BaRu₂Sb₂ (I4/mmm) by anisotropic Eliashberg theory in PBEsol -> superconducting temperature by anisotropic Eliashberg theory 0.0 K
Th₂Ag₂TlPb (P3m1) by anisotropic Eliashberg theory in PBEsol -> superconducting temperature by anisotropic Eliashberg theory 0.2 K
TiBe₅ (P6/mmm) by anisotropic Eliashberg theory in PBEsol -> superconducting temperature by anisotropic Eliashberg theory 0.2 K
TiNb₂Mo (F4̄3m) by anisotropic Eliashberg theory in PBEsol -> superconducting temperature by anisotropic Eliashberg theory 15.2 K
Y₃ScS₂ (P4mm) by anisotropic Eliashberg theory in PBEsol -> superconducting temperature by anisotropic Eliashberg theory 0.3 K
PtCuBe₄ (R3m) by anisotropic Eliashberg theory in PBEsol -> superconducting temperature by anisotropic Eliashberg theory 5.0 K
K₂GaPb₆ (P3̄m1) by anisotropic Eliashberg theory in PBEsol -> superconducting temperature by anisotropic Eliashberg theory 3.3 K
BaAlSi (P6̄m2) by anisotropic Eliashberg theory in PBEsol -> superconducting temperature by anisotropic Eliashberg theory 3.7 K
rocksalt lanthanum monoselenide (Fm3̄m) by anisotropic Eliashberg theory in PBEsol -> superconducting temperature by anisotropic Eliashberg theory 0.1 K; vs experimental value: superconducting temperature = 1.02 K (NaCl type)
KBaCu₂P₂ (P3̄m1) by anisotropic Eliashberg theory in PBEsol -> superconducting temperature by anisotropic Eliashberg theory 0.0 K
Pt₃Bi₂ (R3̄m) by anisotropic Eliashberg theory in PBEsol -> superconducting temperature by anisotropic Eliashberg theory 0.0 K
Zr₆OsBi₂ (P6̄2m) by anisotropic Eliashberg theory in PBEsol -> superconducting temperature by anisotropic Eliashberg theory 6.0 K
NbOs₃ (Pm3̄m) by anisotropic Eliashberg theory in PBEsol -> superconducting temperature by anisotropic Eliashberg theory 8.6 K
Y₂Pt₂Tl (P4/mbm) by anisotropic Eliashberg theory in PBEsol -> superconducting temperature by anisotropic Eliashberg theory 1.1 K
AcRu2As2 (I4/mmm) by anisotropic Eliashberg theory in PBEsol -> superconducting temperature by anisotropic Eliashberg theory 3.9 K
Ir₄GaGe₃ (Pm) by anisotropic Eliashberg theory in PBEsol -> superconducting temperature by anisotropic Eliashberg theory 1.7 K
Ti₂SiC (P6₃/mmc) by anisotropic Eliashberg theory in PBEsol -> superconducting temperature by anisotropic Eliashberg theory 0.1 K
Lu₂RhIr (P4/mmm) by anisotropic Eliashberg theory in PBEsol -> superconducting temperature by anisotropic Eliashberg theory 0.0 K
ThRh₂Ge₂ (I4/mmm) by anisotropic Eliashberg theory in PBEsol -> superconducting temperature by anisotropic Eliashberg theory 0.3 K
CsCl-type PdBe by anisotropic Eliashberg theory in PBEsol -> superconducting temperature by anisotropic Eliashberg theory 0.9 K
WP2 (Cmc21) by anisotropic Eliashberg theory in PBEsol -> superconducting temperature by anisotropic Eliashberg theory 0.0 K
RhCuH (P4/mmm) by anisotropic Eliashberg theory in PBEsol -> superconducting temperature by anisotropic Eliashberg theory 0.5 K
cubic perovskite BaNbO3 (Pm-3m) by anisotropic Eliashberg theory in PBEsol -> superconducting temperature by anisotropic Eliashberg theory 0.0 K
ordered Na₀.₂Li₀.₈ (I4/m) by anisotropic Eliashberg theory in PBEsol -> superconducting temperature by anisotropic Eliashberg theory 0.0 K